First-principles data

* Th5Pd2 (space group C2/c), (20-1) surface: r²SCAN E<sub>surf</sub> 1.1 J/m2
* Ti2CO (space group I41/amd), (001) surface: r²SCAN E<sub>surf</sub> 1.8 J/m2
* Nb2Ru6B (space group Fm-3m), (111) surface: r2SCAN+rVV10 E<sub>surf</sub> 3.2 J/m2
* Ho6ScSe8 (space group Fm-3m), (100) surface: r²SCAN E<sub>surf</sub> 0.6 J/m2
* Ba<sub>2</sub>MnZn<sub>2</sub>As<sub>2</sub>O<sub>2</sub> (103) surface (space group #139): r²SCAN E<sub>surf</sub> 0.7 J/m2
* PrAuIn intermetallic (space group #189), (10-11) face: r²SCAN E<sub>surf</sub> 1.1 J/m2
* MgZr<sub>3</sub>Co<sub>8</sub> intermetallic (space group #160), (01-12) face: r²SCAN E<sub>surf</sub> 2.3 J/m2
* strontium palladium phosphide (Sr<sub>2</sub>Pd<sub>4</sub>P<sub>3</sub>) (space group #119), (116) face: r²SCAN E<sub>surf</sub> 1.0 J/m2
* In<sub>4</sub>AsSe<sub>3</sub> (101) surface (space group #139): r2SCAN+rVV10 E<sub>surf</sub> 0.5 J/m2
* spinel CdAl2O4 (space group Fd-3m), (100) surface: r²SCAN E<sub>surf</sub> 1.4 J/m2
* LaIrIn<sub>2</sub> intermetallic (space group #57), (170) face: r²SCAN E<sub>surf</sub> 1.0 J/m2
* barium indium selenide (Ba<sub>2</sub>In<sub>2</sub>Se<sub>5</sub>) (space group #61), (100) face: r²SCAN E<sub>surf</sub> 0.4 J/m2
* mercury lead antimonide (HgPb<sub>2</sub>Sb<sub>2</sub>) (space group #166), (10-11) face: r2SCAN+rVV10 (remark: perhaps lowered by a distortion) E<sub>surf</sub> 0.5 J/m2
* TaV<sub>4</sub>Tc<sub>3</sub> intermetallic (space group #229), (110) face: r²SCAN E<sub>surf</sub> 3.0 J/m2
* Ag3AsS4 (space group Pmn21), (120) surface: r2SCAN+rVV10 (remark: perhaps lowered by a distortion) E<sub>surf</sub> 0.3 J/m2
* OsAl<sub>3</sub> intermetallic (space group #136), (100) face: r²SCAN E<sub>surf</sub> 1.9 J/m2
* strontium indium nitride (Sr<sub>7</sub>In<sub>3</sub>N<sub>2</sub>) (space group #65), (041) face: GGA-PBEsol E<sub>surf</sub> 0.6 J/m2
* zinc-blende InP (space group F-43m), (110) surface: r2SCAN+rVV10 E<sub>surf</sub> 0.8 J/m2 [experimental value: surface energy 0.86 J/m² (single crystal, (110) face, indentation bend fracture)]
* Sc<sub>3</sub>MgIr<sub>2</sub> intermetallic (space group #123), (001) face: r²SCAN E<sub>surf</sub> 1.0 J/m2
* Si<sub>2</sub>(CN<sub>2</sub>)N<sub>2</sub> (100) surface (space group #32): r2SCAN+rVV10 E<sub>surf</sub> 1.6 J/m2
* ScHf6N (space group C2/c), (312) surface: r²SCAN E<sub>surf</sub> 1.9 J/m2
* iron rhodium silicide (Fe<sub>6</sub>RhSi) (space group #123), (100) face: r²SCAN E<sub>surf</sub> 2.2 J/m2
* Ti5Ru (space group C2/m), (31-2) surface: r²SCAN E<sub>surf</sub> 2.2 J/m2
* tin telluride (Sn<sub>3</sub>Te<sub>4</sub>) (space group #166), (0001) face: r2SCAN+rVV10 E<sub>surf</sub> 0.2 J/m2
* Sr3Au11 (space group Immm), (013) surface: r²SCAN E<sub>surf</sub> 0.8 J/m2
* Sc<sub>5</sub>Sb<sub>4</sub>S (001) surface (space group #87): r2SCAN+rVV10 E<sub>surf</sub> 0.7 J/m2
* strontium bismuth manganese oxide (SrBiMn<sub>2</sub>O<sub>6</sub>) (space group #107), (001) face: r2SCAN+rVV10 E<sub>surf</sub> 1.0 J/m2
* ZnTeO4 (space group P21/c), (001) surface: r2SCAN+rVV10 E<sub>surf</sub> 1.2 J/m2
* titanium oxide (Ti<sub>3</sub>O<sub>2</sub>) (space group #167), (11-23) face: r²SCAN E<sub>surf</sub> 1.7 J/m2
* VBO<sub>4</sub> (112) surface (space group #82): r²SCAN E<sub>surf</sub> 0.3 J/m2
* SrZnIn2Sn (space group I4mm), (110) surface: r²SCAN E<sub>surf</sub> 0.5 J/m2
* La<sub>2</sub>Pt<sub>4</sub>Cu<sub>3</sub> intermetallic (space group #64), (041) face: r²SCAN E<sub>surf</sub> 1.2 J/m2